Simulation summary

Task: estimate the r2SCAN result for Ta4Tc (I4/m).
Answer: bulk modulus 226 GPa

Task: estimate the r2SCAN result for the (21-30) surface of Li6Zn4Si3O13 (P63).
Answer: surface energy 0.95 J/m2